DFT results

Q: What does HSE06 hybrid DFT give for Mg₂PtS₄ (Imma)?
A: The theoretical band gap is 1.03 eV.

Q: What does DFT-LDA give for a (112̄0)-oriented MgCuS₂ surface (P3m1) (d_slab = 5.7 Å)?
A: The theoretical band gap is 0.00 eV.